Calculated properties

When a neutral O vacancy (site 1 of 2) in AgBa2B2O6 (C2/m, no. 12) (66-atom cell, from the pure elements) is calculated with hybrid DFT (HSE06) (remark: doubtful: it includes the strain energy of another functional's geometry), the defect formation energy is 1.97 eV.